splitting of surface-bound (CH3)2NNH2 into surface-bound CH3N(CH2)NH2 and H on the ruthenium (0001) surface already carrying 1.9 cyclopentadienyl ligands per square nanometer, 1.59 nm² cell by harmonic transition-state theory on RPBE//rev-vdW-DF2 (remark: may be too fast, as any rise to the separated fragments isn't counted; the reactant is unbound in this method, so this means little) -> log10(kf/s⁻¹) at 200 °C 5.6, log10(kf/s⁻¹) at 300 °C 6.8, log10(kf/s⁻¹) at 400 °C 7.7
amorphous indium-zinc oxide (1:2 In:Zn), O atom (bonded to 2 In and 2 Zn; 3.50 Å from the defect) at interstitial H (charge +1; as a hydroxyl; nearest metals In at 2.5 Å, In at 2.5 Å, In at 2.6 Å, In at 2.7 Å and In at 3.5 Å) by LAK on r2SCAN geometries (remark: such values missed their lab check; a learned potential made the glass; includes a lasting rearrangement of the glass) -> ¹⁷O quadrupole coupling constant (C_Q) -1.04 MHz
an S vacancy with added Cl near the interface of amorphous SiO2 on monolayer MoS2, 1.5 Å into the monolayer MoS2 from interface 1 by r2SCAN+rVV10 (remark: one site in one model; a broken-symmetry spin state; not checked against measurements) -> energy required to remove the Cl atom to a free neutral atom at fixed defect charge -1 2.78 eV, energy to remove the bound Cl as a free atom, with EF at the CBM of monolayer MoS2 2.92 eV
aqueous [Pd(C2H7NO)2]²⁺ ion, square planar, singlet, ligand bound by 2 alcohol OH and 2 amine N, protonated at coordinated alcohol O ×2; ligand, in any protonation state: ethanolamine by B3LYP-D4/C-PCM with no outer waters -> highest harmonic frequency 3735 cm-1
XeF2 on clean GaAs(110), coverage 0.74 per nm², reacted: split into Xe (unbound), F (on Ga) and F (on As), 2 Xe-F bonds opened by r2SCAN+rVV10 in VASP (remark: this method missed its lab check) -> energy of reactive adsorption from the gas phase, negative for exothermic adsorption -5.05 eV
hafnium orthosilicate (HfSiO4) in #141, defect pair of substitutional Al on the Si site and substitutional Ti on the Hf site, in its lowest form at each charge by DD-r2SCAN (remark: not checked against measurements) -> acceptor ionization energy (0/-) 1.51 eV, dε(0/-1)/dP, referenced to the VBM -3 meV/GPa, pressure dependence of the (0/-1) level depth below EC, d(EC − ET)/dP 27 meV/GPa
aluminium nitride (AlN), substitutional Mn on the Al site, charge 0, spin 2, about C3v symmetry, nucleus: Mn with 4 N at 1.91 to 1.99 Å, part of the defect and with the most spin by PBEsol on HSE06 geometries -> Voronoi atomic spin population ρ 3.493 electrons
the gas-phase ligand exchange MoH2(EtCp)2 + Al(CH3)3 → MoH(EtCp)2(CH3) + AlH(CH3)2 by PW6B95-D3(BJ)//ωB97X-D3(BJ) (remark: not checked against measurements) -> ΔrH(298 K) 78.3 kJ/mol